Calculated properties

SiHCl3* → SiCl3* + H* on Co/Si-terminated CoSi(100) with 3.4 preadsorbed CO per nm², surface cell area 1.17 nm² / rev-vdW-DF2 (remark: this method missed its lab check on clean surfaces' barriers; an earlier saddle may be higher) / energy of the transition state relative to the gas-phase reactant -0.97 eV
amorphous InGaZnO4 surface with 6.9 OH groups per nm², band of the bend of OH bonded to Ga and In (the 3rd highest in wavenumber of 3 such; one mode per cell) at the reacting site after the step O-H* + MoO2Cl2 → O-MoO2Cl* + HCl, cell area 1.2 nm² / DFT (PBEsol) (remark: not checked against measurements; one small patch, and a learned potential made the glass; the product may have lower forms) / infrared intensity (per cell, field normal to the surface) 4.0 km/mol
SiH2OH* dissociation to SiHOH* and H* on Mo/Si-terminated t-MoSi2(110) / RPBE//rev-vdW-DF2 (remark: not checked against measurements) / reaction energy (each species adsorbed separately) -0.09 eV
rutile TiO2 [P42/mnm], Cr on Ti's site, charge -1, spin 3/2, about D2h symmetry, nucleus: O with 2 Ti at 1.89 to 1.94 Å and 1 Cr at 1.98 Å, 1.98 Å from the atom with the most spin, mean of 4 alike / PBEsol on HSE06 geometries / isotropic ¹⁷O hyperfine coupling a 2.36 MHz / axial ¹⁷O hyperfine coupling b (A∥ = a + 2b) 1.23 MHz / quadrupole coupling eQVzz/h of ¹⁷O 1.65 MHz / net spin on the atom (in its Voronoi cell) 0.020 electrons
dried amorphous SiO2, with strained, exposed Si and 1.4 free OH per nm², O atom (bonded to C and Si; accepting an H bond from O; one of 3 alike) of intact adsorbed (3-aminopropyl)triethoxysilane, coverage 0.69 per nm² / HSE06 ΔSCF on r²SCAN+rVV10 geometries (remark: its lab check passed, but had no case like this; one small patch, and a learned potential made the glass; the surface is metastable, as it has a lower form) / core-level O 1s binding energy (from the vacuum level of the adsorbate-free surface, calibrated to one measured line) 538.17 eV / core-level O 1s binding-energy shift (relative to the substrate's own line) 0.01 eV
hydroxylated hexagonal La2O3(0001) (10.0 OH/nm²), O atom (bonded to H and C, and to La of the surface; accepting 2 H bonds from O, donating an H bond to O) of intact adsorbed iPrOH, coverage 0.83 × 10¹⁴ cm⁻² / PBEsol ΔSCF on r²SCAN+rVV10 geometries (remark: its lab check passed, but had no case like this; one of several forms of this termination; the surface is metastable, as it has a lower form; a little less sure, as it converged slowly) / core-level O 1s binding energy (from the vacuum level of the adsorbate-free surface, calibrated to one measured line) 535.87 eV
ZnTe (F-43m) at 6.25% Sb occupancy of the Te site (1.1×10²¹ Sb atoms per cm³), ordered neutral dopants, r2SCAN+rVV10 lattice parameters of the pristine host, spin-orbit coupling neglected / DFT (r2SCAN) (remark: not checked against measurements) / dopant scattering potential for holes (rms matrix element times cell volume, between states 0.73 Å⁻¹ apart and 0.23 eV from the band edge) 150 eV Å³
YAG (yttrium aluminium garnet) [No. 230], Pd interstitial / hybrid DFT (HSE06) (remark: a lower state may be missing; a further charge may be stable; the carriers may be the host's own; a charge may not be stable; this method missed its lab check) / highest stable charge 4 e
ferroelectric orthorhombic hafnium(IV) oxide, pair made of Hf-site La and Hf-site Zr, charge 0, spin 1/2, about C1 symmetry, nucleus: O with 1 O at 2.08 Å, 2 Hf at 2.09 to 2.10 Å and 1 La at 2.32 Å, with the most spin / r²SCAN on HSE06 geometries (remark: a lower, rearranged state exists; the electron may be partly the host's own; in a test radical the isotropic part was over 25% off the all-electron value) / isotropic ¹⁷O hyperfine coupling a -80.7 MHz / axial ¹⁷O hyperfine coupling b (A∥ = a + 2b) -81.2 MHz
the reaction Ni(iPr-dad)2* → Ni(iPr-dad)* + iPr-dad* on Ni/Si-terminated NiSi(010) (axes b < a < c), iPr-dad: 1,4-diisopropyl-1,4-diazabutadiene / rev-vdW-DF2 (remark: the surface itself rearranges; the barrier may be far too high, as the path may not begin at the reactant's lowest pose; the saddle is mainly another motion than the bond's breaking) / Ni-N distance in the transition state (breaking bond) 2.04 Å / magnitude of the transition state's imaginary frequency (rigid slab) 84 cm-1 / net Bader charge on the adsorbate in the transition state -1.62 e / zero-point correction to the forward barrier -0.08 eV
bare Ir(111) substrate, ordered monolayer of the sulfonic acid C12H26O3S (R-SO3H → RSO3* + ½ H2, R = dodecyl), molecular coverage 4.49 nm⁻², 2 per periodic cell / r²SCAN+rVV10 on rev-vdW-DF2 geometries (remark: this kind of calculation missed its lab check; such changes were mostly too negative) / change in work function on coating -1.96 eV
pair of parallel-oriented WSi2N4 septuple layers stacked AbBcBbA BcCaCcB from bottom to top, biaxial strain of +2%, stacking sequence read from the bottom up, capital letters denote anions / optB86b-vdW (remark: not checked against measurements) / calculated band gap 1.41 eV
hydroxylated wurtzite ZnO(10-10) bearing terminal OH, bridging OH and H2O at 3.0, 3.0 and 3.0 per nm² respectively, Cl atom (bonded to Zn of the surface; accepting 2 H bonds from O) of reacted MoO2Cl2 (split into ClHMoO3 (with OH from the slab, with no bond to the surface) and Cl (on Zn)), coverage 0.75 × 10¹⁴ cm⁻² / HSE06 ΔSCF on r²SCAN+rVV10 geometries (remark: its lab check passed, but had no case like this; other products may be lower) / core-level Cl 2p3/2 binding energy (from the vacuum level of the adsorbate-free surface, calibrated to one measured line) 203.41 eV
hydroxylated monoclinic ZrO2(-111), with 4.5 bridging OH per nm², N atom (in C4H12N2Zr; bonded to 2 C and Zr; accepting an H bond from O) of the adsorbed product of the step O-H* + O-Zr(NMe2)3* → (O)2Zr(NMe2)2* + HNMe2 (earlier: Zr(NMe2)4 binds at O-H and loses NMe2 as HNMe2), coverage 0.75 per nm² / r²SCAN+rVV10 (remark: the product may have lower forms) / shortest bond length N-C 1.45 Å / longest bond length N-C 1.46 Å / bond length N-Zr 2.07 Å / hydrogen-bond length from H to its acceptor (accepted from O) 2.14 Å / height above the adsorbate-free surface's top heavy atom 2.2 Å
4H-SiC [P63mc], Ge on Si's site next to Si on C's site, on the hexagonal site of Si and the quasi-cubic site of C, net spin 1 μB at charge +1 and 0 μB at charge 0 / DFT (r2SCAN) (remark: the same atoms are lower as another defect; such energies were too low in their lab check) / vertical emission energy if radiative (electron capture at charge +1) 2.28 eV / vertical photoionization energy (hole release from charge +1) 0.33 eV
monoclinic-phase HfO2 (P21/c) with 6.25% of anion sites occupied by S, no external stress, supercell composition Hf32O60S4 / DFT (LDA) (remark: not checked against measurements) / mean optical permittivity 5.52